{"compound": "α-cristobalite SiO2(101) surface with a single-silanol density of 4.9 nm⁻²", "system": "reaction O-SiH3* + H2O → O-SiH2(OH)* + H2 (co-reactant's ligand exchange; following O-H* + SiH3(NiPr2) → O-SiH3* + HNiPr2; the grafted Si is bonded to one O of the surface), in-plane supercell area 1.63 nm²", "method": "r2SCAN+rVV10", "transition-state Bader charge of the reacting Si atom [e]": 3.05}